Computed values

We ran GGA-PBEsol on LaPb2TaO6 (space group C2/m) (+2.4% biaxial strain in the (001) plane) and found that its electron effective mass m* is 0.35 mₑ.
We ran PBE+D3(BJ) on MgHgS10 (space group C2/m) (remark: doubtful: the gap is so narrow that the bands may be inverted) and found that its electron effective mass m* is 0.45 mₑ.
When In7P4As3 (space group Cm) is calculated with PBEsol+D3(BJ), the electron effective mass m* is 0.03 mₑ.
When Mg3Al2N4 (space group C2/c) (+2.4% uniaxial strain along [100]) is calculated with r²SCAN, the electron effective mass m* is 0.29 mₑ.
When SnSi5C6 (space group P3m1) (+0.75% biaxial strain in the (0001) plane) is calculated with GGA-PBE, the electron effective mass m* is 0.42 mₑ.
We ran PBEsol+D3(BJ) on CdZnAsI (space group P3m1) and found that its electron effective mass m* is 0.09 mₑ.
We ran GGA-PBEsol on TiSi3C4 (space group P-4m2) and found that its electron effective mass m* is 0.37 mₑ.
When GeSiN2O (space group Cm) (-2.25% biaxial strain in the (100) plane, other dimensions held) is calculated with r²SCAN, the electron effective mass m* is 0.42 mₑ.
We ran r²SCAN on HfWO5 (space group Pmc21) (remark: doubtful) and found that its electron effective mass m* is 1.05 mₑ.
We ran DFT-LDA on Na2BiAsSnS6 (space group P3) and found that its electron effective mass m* is 0.47 mₑ.
When ordered Ta1.5Nb0.5O5 (space group Pmm2) (+2% biaxial strain in the (100) plane, other dimensions held) is calculated with GGA-PBEsol, the electron effective mass m* is 0.55 mₑ.
We ran GGA-PBEsol on NbFeSb half-Heusler and found that its electron effective mass m* is 0.30 mₑ.
When ordered Ga0.625Al0.375P0.5As0.5 (space group R3m) is calculated with GGA-PBEsol, the electron effective mass m* is 0.10 mₑ.
When LaYSc2O6 (space group Cm) (-1% biaxial strain in the (001) plane) is calculated with vdW-DF-cx, the electron effective mass m* is 1.30 mₑ.
When ZnCr2O4 (space group I41/amd) (+2.25% biaxial strain in the (001) plane) is calculated with GGA-PBEsol, the electron effective mass m* is 0.82 mₑ.
We ran GGA-PBEsol on MgCd5Se3Te3 (space group P3m1) and found that its electron effective mass m* is 0.07 mₑ.
We ran LAK on LiNbS3 (space group C2/m) and found that its electron effective mass m* is 0.56 mₑ.
We ran r²SCAN on Zr3SiO8 (space group P2/m) (on the lattice of Sn3SiO8) and found that its electron effective mass m* is 0.73 mₑ.
When Li2MgSi2O6 (space group R-3) (at 6 GPa) is calculated with PBE+D3, the electron effective mass m* is 0.50 mₑ.
When BaZnC2O6 (space group R-3m) is calculated with GGA-PBEsol, the electron effective mass m* is 0.64 mₑ.
We ran r²SCAN on Sr2HgB2O6 (space group R-3m) (on the lattice of Ba2HgB2O6) and found that its electron effective mass m* is 0.38 mₑ.
We ran PBE+D3 on cubic LaAlO3 (-1.5% uniaxial strain along [110]) and found that its electron effective mass m* is 0.53 mₑ.
When Ba2ZrPbO6 (space group P4/mmm) (-3% biaxial strain in the (001) plane) is calculated with GGA-PBE, the electron effective mass m* is 0.19 mₑ.
When orthorhombic WSnO4 (+1.2% biaxial strain in the (010) plane) is calculated with GGA-PBEsol, the electron effective mass m* is 2.62 mₑ.